According to PBEsol ΔSCF on r2SCAN+rVV10 geometries, a surface Cu atom (bonded to O; 2.8 Å below the adsorbate-free surface's top heavy atom; one of 4 alike) beside reacted AlMe2Cl (split into CH3AlCl (on Cu and O) and CH3O (with O from the slab, with no bond to the surface)) on bare (111) face of Cu2O (coverage 0.81 per nm²) (remark: its lab check passed, but had no case like this; another termination may be more stable; the surface is metastable, as it has a lower form; other products may be lower; less sure for a transition metal in a compound) has a Cu 2p3/2 binding energy shift relative to the substrate peak of 0.15 eV.